Calculated properties

hydrogen-passivated silicon (001) 2×1 surface at −1.5% strain parallel to the surface, reaction GeH4(g) + H* → GeH3* + H2(g) (exchange with a surface group; the molecule's Ge atom gives one of its own H atoms to the leaving group, and takes the surface's) at a surface Si atom, slab model with a 2.29 nm² lateral cell / transition-state theory on r2SCAN+rVV10 (remark: not checked against measurements; a lower path may exist) / log10 of the gas-surface reaction rate in s⁻¹ per free site at a reactant gas pressure of 1 Torr and 400 °C -9.5 / log10 of the gas-surface reaction rate in s⁻¹ per free site at a reactant gas pressure of 1 Torr and 600 °C -6.1 / log10 of the gas-surface reaction rate in s⁻¹ per free site at a reactant gas pressure of 1 Torr and 800 °C -3.9 / log10 of the gas-surface reaction rate in s⁻¹ per free site at a reactant gas pressure of 1 Torr and 1000 °C -2.4
amorphous SiO2 with 4.1 OH per nm², etch step (*O)2SiF2 + Cl2(g) → (*O)SiClF2 + *OCl (Cl2 breaking the Si-O back bond; once the site has reacted with 1 HF), at the Si that starts bonded to F at 1.57, F at 1.58, O at 1.61 and O at 1.61 Å, whose 1.61 Å bond breaks, 1.45 nm² cell / transition-state theory on HSE06-D3(BJ)//r2SCAN+rVV10 with a CCSD(T) cluster correction (remark: r2SCAN+rVV10 missed its lab check on barriers; a lower path may exist; one patch of a glass that a learned potential made; one site of one small amorphous model; the surface is metastable, as it has a lower form) / log₁₀[r(1 Torr, 25 °C)/s⁻¹] for reaction from the gas phase (r per free site) -51.5 / log₁₀[r(1 Torr, 250 °C)/s⁻¹] for reaction from the gas phase (r per free site) -28.5 / log₁₀[r(1 Torr, 600 °C)/s⁻¹] for reaction from the gas phase (r per free site) -16.1 / base-10 logarithm of the first-order rate constant in s⁻¹ for reaction of the adsorbed reactant at 25 °C -46.9 / base-10 logarithm of the first-order rate constant in s⁻¹ for reaction of the adsorbed reactant at 250 °C -21.8 / base-10 logarithm of the first-order rate constant in s⁻¹ for reaction of the adsorbed reactant at 600 °C -8.5